Simulation summary

With r²SCAN, we obtain for Hg2CuTi-type CoMn2Sb a D_calc of 8.36 g/cm^3, an energy of cohesion of 3.41 eV/atom and a density of states at the Fermi level of 0.43 per eV per atom.
Calculations on Fe2Mn3O2F8 (P-421m) with r²SCAN yield a D_calc of 4.27 g/cm^3, a decomposition energy (negative if stable) of 23 meV atom⁻¹ and an energy of cohesion of 4.67 eV/atom.
Calculations on LuYF6 (P-6) with r²SCAN yield a D_calc of 6.05 g/cm^3, a decomposition energy (negative if stable) of 17 meV atom⁻¹ and an energy of cohesion of 6.14 eV/atom.
Calculations on NaCuNiF6 (R3) with r2SCAN+U yield a D_calc of 4.01 g/cm^3 and a decomposition energy (negative if stable) of 19 meV atom⁻¹.
With r²SCAN, we obtain for DyOCl (P4/nmm) a D_calc of 7.05 g/cm^3 and a decomposition energy (negative if stable) of 12 meV atom⁻¹.
With r²SCAN, we obtain for ScSr2O3Cl (P4/nmm) a D_calc of 4.29 g/cm^3, a decomposition energy (negative if stable) of -27 meV atom⁻¹ and an energy of cohesion of 5.82 eV/atom.
With r²SCAN, we obtain for TiBeP (P4/nmm) a D_calc of 4.02 g/cm^3, an energy of cohesion of 4.65 eV/atom and a density of states at the Fermi level of 0.53 per eV per atom.
Calculations on Mn4B3C (Pm) with r²SCAN yield a D_calc of 6.65 g/cm^3, a decomposition energy (negative if stable) of 121 meV atom⁻¹, an energy of cohesion of 5.13 eV/atom and a density of states at the Fermi level of 0.42 per eV per atom.
With r2SCAN+rVV10, we obtain for Tl4CdTe3 (Iba2) a D_calc of 8.41 g/cm^3 and an energy of cohesion of 2.64 eV/atom.
Calculations on CsIn2VS4 (I-42m) with GGA-PBE yield a D_calc of 3.74 g/cm^3, a decomposition energy (negative if stable) of 122 meV atom⁻¹ and an energy of cohesion of 3.63 eV/atom.
Calculations on U3O6F (P-1) with r²SCAN yield a D_calc of 11.09 g/cm^3, a decomposition energy (negative if stable) of 13 meV atom⁻¹ and an energy of cohesion of 7.08 eV/atom.
Calculations on Hg3AsTeBr (P3) with r2SCAN+rVV10 yield a D_calc of 7.67 g/cm^3, a decomposition energy (negative if stable) of 64 meV atom⁻¹ and an energy of cohesion of 1.73 eV/atom.
With vdW-DF3-opt2, we obtain for SbSiTe3 (R-3) a D_calc of 5.55 g/cm^3 and a decomposition energy (negative if stable) of -33 meV atom⁻¹.
With r2SCAN+rVV10, we obtain for PbV2O6 (C2/m) a D_calc of 5.16 g/cm^3, a decomposition energy (negative if stable) of 33 meV atom⁻¹ and an energy of cohesion of 5.65 eV/atom. In the lab, PbV2O6 (Pnma) shows a density of 5.88 g/cm³.
With r2SCAN+rVV10, we obtain for SrBaK2As2 (Pmc21) a D_calc of 3.60 g/cm^3, a decomposition energy (negative if stable) of 13 meV atom⁻¹ and an energy of cohesion of 3.02 eV/atom.
With r2SCAN+rVV10, we obtain for MgI2 (I-42d) a D_calc of 3.84 g/cm^3, a decomposition energy (negative if stable) of 72 meV atom⁻¹ and an energy of cohesion of 2.72 eV/atom. Experimentally, MgI2 (P-3m1) has a density of 4.43 g/cm³ (298 K) and a cohesive energy of 2.52 eV per atom (heats of formation).